First-principles data

Crystal; Symmetry; Case; Functional; Remark; Result
a 5-atom Fe cluster on TiN(111), with a full layer of O in the places of the next N; -; lowest form found, unreacted with the surface; r2SCAN+rVV10; "this method missed its lab check; a larger cell may hold a lower, longer shape; an idealized termination"; "binding energy per atom against isolated adatoms (positive if bound) 0.23 eV; energy to detach one atom as an isolated adatom 0.48 eV; energy per atom relative to the bulk metal 1.74 eV; binding energy per atom against free atoms (positive if bound) 3.14 eV"
bare, unpassivated (10-10) GaN; -; "surface Ga atom (bonded to 3 N, and to O of the adsorbate; 0.1 Å below the adsorbate-free surface's top heavy atom) beside intact adsorbed Mo(CO)6, coverage 1.01 per nm²"; r2SCAN ΔSCF on r2SCAN+rVV10 geometries; "its lab check passed, but had no case like this; its calibration, in a metal, may not carry over"; core-level Ga 2p3/2 binding energy (from the vacuum level of the adsorbate-free surface, calibrated to one measured line) 1121.99 eV
alpha-quartz SiO2; No. 154; substitutional S on the O site (SO), in the growth that favours it most, with chemical potentials relative to the elements of -1.14 eV for S and -4.53 eV for O; r2SCAN with HSE06 band edges; "the defect may not keep this charge in a larger cell; an unsure finite-size correction; not checked against measurements"; formation energy with Fermi level at valence band top (charge +3) -1.16 eV
alpha-Al2O3; No. 167; substitutional Y on the Al site neighboring substitutional C on the O site (YAl–CO), charge +3, C1 symmetry, local vibrational mode: the highest of 2, mainly a stretch of O-C; RPBE at r2SCAN's lattice; its lab check passed, but had no case like this; harmonic wavenumber 1092 cm-1
amorphous Ga-Zn oxide (Ga:Zn = 5:1); -; "Ga atom (with a share of the trapped electrons; neighbours O at 1.90, 1.90 and 1.95 Å; nearest metal Ga at 2.56 Å; 1.46 Å from the defect) at an O vacancy with one H 2.9 Å away (charge -1; as H on metal; the missing O was bonded to 3 Ga; the metals nearest to the vacant site are Ga at 1.5 Å, Ga at 1.6 Å, Ga at 2.1 Å, Ga at 3.1 Å and Ga at 3.5 Å)"; r²SCAN; "not checked against measurements; a learned potential made the glass; metals trap two of the electrons; without the cell's charged background, about 0.2 eV higher per unit of positive charge; with the core hole its sign may differ"; "initial-state Ga 1s binding-energy shift (relative to its element's mean in the defect-free film) 0.07 eV; initial-state Ga 1s binding-energy shift (relative to the same atom without the defect) 0.08 eV"
non-defective Si-O bond near the SiO2-on-4H-SiC interface (polar faces); -; 1.7 Å into the amorphous SiO2 from interface 1, the Si face, (0001), of 4H-SiC against SiO2, total charge 0, reaction: among the atoms of Si-O + HF, a step that breaks F-H and forms Si-F and O-H; HSE06; "one path at one site in one model; not checked against measurements"; "energy of the initial state relative to the neutral site alone and HF in the gas 0.57 eV; energy of the final state relative to the neutral site alone and HF in the gas 1.48 eV"
SiH2I2 on Si-terminated C54 TiSi2(111) with 8.8 preadsorbed Br atoms per nm²; -; 1.36 nm² cell; r2SCAN+rVV10//rev-vdW-DF2; "the same calculation in rev-vdW-DF2 missed its lab check on clean surfaces; the surface itself rearranges; the layer rearranges into a lower form than its reference; a pose with a barely broken bond is lower; an adsorbed state may be short-lived; it may split as it lands; the layer has a lower arrangement that the search missed; the search may have missed a lower arrangement of the layer; may include a further rebuilding of the surface; the layer is metastable; it binds differently on the clean surface"; change in adsorption energy from the clean surface (positive if weaker) 0.07 eV
bilayer of HfSSe (S-Hf-Se from the bottom) on GaSe sliding from AbbA BcA to AbbA CaB stacking; -; sites lettered from the bottom, anions in capitals, strained to a common lattice; HSE06-D3(BJ) on r2SCAN+rVV10 geometries; not checked against measurements; "change in the electrostatic potential step (vacuum above minus below) 20.2 mV; switchable 2D polarization (half the magnitude of the change in the vertical dipole per area) 0.089 pC/m"
tantalum carbide (TaC); No. 225; freestanding NW (wire axis ∥ [110], D = 1.27 nm), 36 atoms per repeat, as Ta18C18; RPBE on rescaled r2SCAN geometries; "functionals differ widely on its moments; its moments gain little, and may vanish with more k-points; another spin state competes"; density of states at the Fermi level 0.406 states/(eV atom)
Rh(hfac)(CO) + CH4 → RhH(hfac)(CH3)(CO) (gas phase, oxidative addition); -; hfac: hexafluoroacetylacetonate; ωB97X-D3(BJ); a species has a lower, rearranged form; Hirshfeld charge on the Rh in the product 0.43 e
bare, unpassivated (10-10) AlN; -; "C atom (in C4F3; bonded to F and C, and to N of the surface) of reacted hexafluorobutadiene (split into 3 × F (on Al) and C4F3 (on Al and N)), coverage 1.08 per nm²"; r2SCAN ΔSCF on r2SCAN+rVV10 geometries; "not checked against measurements; other products may be lower; less sure, as electrons probably drifted into a level that the hole pulls down"; "core-level C 1s binding-energy shift (relative to C bonded to 2 F and C in gaseous C4F6) -2.79 eV; final-state (screening) part of the C 1s shift (relative to C bonded to 2 F and C in gaseous C4F6) -1.76 eV"
bare NiSi(010), in the setting Pnma, whose b is the shortest axis; -; "C atom (bonded to 3 H and Si; one of 3 alike) of intact adsorbed SiMe3(OH), coverage 0.89 per nm²"; r2SCAN ΔSCF on r2SCAN+rVV10 geometries; "its lab check passed, but had no case like this; the thin slab distorts; the surface is metastable, as it has a lower form; the hole is probably overscreened in this small cell"; core-level C 1s binding energy (from the Fermi level, calibrated to one measured line) 284.72 eV